Computed values

We ran r2SCAN+D3(BJ) on a (110)-oriented film of aluminum arsenide (around 14 Å in thickness) and found that its calculated minimum direct energy gap is 1.673 eV.
We ran GGA-PBEsol on Sr3HfTa2O9 [Cmmm] and found that its formation energy per atom is -3.14 eV atom⁻¹.
When the rock salt titanium nitride (001) surface (d_slab = 10.5 Å) is calculated with GGA-PBE (remark: doubtful: it includes the strain energy of another functional's geometry), the surface energy is 1.16 J m⁻².
We ran HSE06@PBE on a 2D form of rhombohedral InGaS2 [R3m] (1-layer) (remark: doubtful) and found that its electron affinity (EA) is 4.20 eV.
We ran r²SCAN on the (11-20) surface of Hf4N3 [R3m] (8.0 Å film) (remark: doubtful: it includes the strain energy of another functional's geometry) and found that its surface energy is 2.53 J m⁻².
When the cubic YAuPb (110) surface [F-43m] (d_slab = 14.3 Å) is calculated with MACE-MPA-0 (machine-learned potential), the surface energy is 0.85 J m⁻².
We ran PET-OMAD-S (machine-learned potential) on substitutional Cu on the Zn site in rhombohedral CdZnSe2 [R3m] (on 1 of 7 sublattice sites) and found that its energy of substitution is 1.40 eV.
When triclinic Cd2Mg3ZnO6 [P1] is calculated with r²SCAN, the directionally averaged hole effective mass (harmonic mean) is 1.088 m_e and the energy relative to the composition-weighted average of CdZn2O3 and CdMg2O3 in their R3 forms is -1.703 meV per atom.
When a 2D form of orthorhombic Sn2SSe [Pmc21] (4L) is calculated with rev-vdW-DF2 (remark: doubtful), the energy of cleavage is 0.48 J m⁻².
When Ta2NbCr3N6 [P31m] is calculated with GGA-PBEsol, the electronic DOS in a window of about ±0.4 eV centered on the Fermi energy is 0.561 states/eV per atom, the DOS spin polarization near E_F is -10.54 %, the maximum local spin moment is 1.135 μB and the energy relative to the composition-weighted average of NbCrN2 and TaCrN2 in their P3m1 forms is -1.427 meV per atom.
We ran GGA-PBEsol on a neutral O vacancy (3-fold site) in baddeleyite (zirconia) (24-atom supercell, Zr-rich conditions) and found that its E_form is 0.96 eV.
We ran GGA-PBE on a neutral Ni vacancy in rock salt nickel oxide (32-atom simulation cell) (remark: doubtful) and found that its mean outward displacement of first-shell atoms from the defect site is 0.172 Å and its max. displacement of host atoms is 0.172 Å.